DFT results

When Si diffusion along the Σ3 (110) twist grain boundary in bcc Mo is calculated with RPBE (remark: the same calculation in r2SCAN missed its lab check), the energy of the segregated solute minus that at its most stable site in bulk Mo is -0.13 eV.